When trigonal Ge<sub>2</sub>V<sub>2</sub>Te<sub>5</sub> in P-3m1, trigonal is calculated with PET-OMat-S (machine-learned potential), the min. optical phonon freq. at Γ (imag. as negative) is -49.09 1/cm. We ran DFT-PBE on hexagonal ordered Hf<sub>0.5</sub>Zr<sub>0.5</sub>N in P-6m2, hexagonal and found that its min. optical phonon freq. at Γ (imag. as negative) is 149.0 1/cm. When hexagonal AlB<sub>5</sub>As<sub>6</sub> in P-6m2, hexagonal is calculated with DFT (LDA), the min. optical phonon freq. at Γ (imag. as negative) is -331.4 1/cm. When a nanosheet of ordered GaSe<sub>0.5</sub>S<sub>0.5</sub> is calculated with PET-OMat-S (machine-learned potential), the min. optical phonon freq. at Γ (imag. as negative) is 57.38 1/cm. When hexagonal intermetallic Cu<sub>3</sub>Sn in P6<sub>3</sub>/mmc, hexagonal (+1.5% uniaxial strain along [1-100]) is calculated with DFT-PBEsol, the min. optical phonon freq. at Γ (imag. as negative) is 83.97 1/cm. We ran SevenNet-0 (machine-learned potential) on PbTiO2Se in P4/mmm and found that its min. optical phonon freq. at Γ (imag. as negative) is -423.1 1/cm. We ran PET-MAD-S 1.6+D3(BJ) (machine-learned potential) on tetragonal lead sulfide (PbS<sub>2</sub>) in P4<sub>2</sub>/nmc, tetragonal and found that its min. optical phonon freq. at Γ (imag. as negative) is 39.17 1/cm. We ran SevenNet-0 (machine-learned potential) on orthorhombic iron cobalt fluoride (FeCoF<sub>4</sub>) in Cmmm, orthorhombic and found that its min. optical phonon freq. at Γ (imag. as negative) is 60.78 1/cm. We ran PET-OMat-S (machine-learned potential) on tetragonal YBiSbO<sub>4</sub>Br in I4/mmm, tetragonal (+0.75% biaxial strain in the (001) plane) and found that its min. optical phonon freq. at Γ (imag. as negative) is 56.14 1/cm. When monoclinic tantalum vanadium oxide (TaVO<sub>4</sub>) in P2<sub>1</sub>/c, monoclinic is calculated with PET-OMat-S (machine-learned potential), the min. optical phonon freq. at Γ (imag. as negative) is 69.74 1/cm. We ran DFT (r2SCAN) on tetragonal ordered PbHf<sub>0.5</sub>Ti<sub>0.5</sub>O<sub>3</sub> in I4mm, tetragonal (at 5 GPa) and found that its min. optical phonon freq. at Γ (imag. as negative) is -51.18 1/cm, its mean electronic dielectric constant ε<sub>∞</sub> is 6.233, its isotropically averaged refractive index n(λ → ∞) is 2.497 and its linear birefringence (e-ray index minus o-ray index) is -0.041. When hexagonal intermetallic InSn in P6<sub>3</sub>/mmc, hexagonal is calculated with DFT-PBEsol, the min. optical phonon freq. at Γ (imag. as negative) is 75.99 1/cm.